First-principles data

According to DFT-PBEsol, the (001) facet of monoclinic ordered Zr₀.₅Ti₀.₅Si₂ [P2/c, monoclinic] (film 8.5 angstroms in thickness) has a surface energy σ of 2.25 J m-2.